| Compound | Case | Theory | Remark | Result |
|---|---|---|---|---|
| m-HfO2 (-111) slab in vacuum (P21/c, 6 cation layers) | bare, doped with 1 La for Hf and 1 interstitial H per 44 Å² cell, dopants in the middle layers | r²SCAN on r²SCAN+rVV10 geometries | not checked against measurements | solution energy E_sol referenced to h-La2O3, H2O and m-HfO2 1.089 eV per La; unsigned change in vacuum-level step relative to the undoped film 0.63 eV |
| a free-standing (100) film of 6 cation layers cut from polar orthorhombic (Pca21) Hf0.5Zr0.5O2 | polar axis c, Hf and Zr in alternate planes, 1×2 cell, bare, doped with 1 La for Hf and 1 interstitial H per 51 Å² cell, dopants in the second cation layer at the face with the lower vacuum level before doping | PBEsol on r²SCAN+rVV10 geometries | not checked against measurements; includes a move of the H to the surface | solution energy E_sol referenced to h-La2O3, H2O and m-HfO2 -0.427 eV per La; change with doping in E_vac(high) − E_vac(low), with high and low denoting the faces as ranked before doping 0.71 eV |